r2SCAN+D3(BJ)-ATM gives Sr2ScWS3O3 in Cm a mean atomic volume of 17.7 Å³/atom.